Calculated properties

When V2Fe2Co3 (#160) (in the unit cell of Mn2Fe2Co3) is calculated with r²SCAN, the mean density of states in a window of roughly ±0.2 eV centred on EF is 0.970 states/eV per atom, the spin polarisation near the Fermi level is -19.91 % and the largest single-site spin moment (m_max) is 2.995 Bohr magnetons.